HSE06+D3(BJ) predicts that Sb₆SeS₅ (space group P1) has a computed band gap of 0.00 eV.
HISS gives the (110) face of ZnMgS₂ (space group I4̄2d) (9.8 Å thick layer) an ionization potential of 7.32 eV.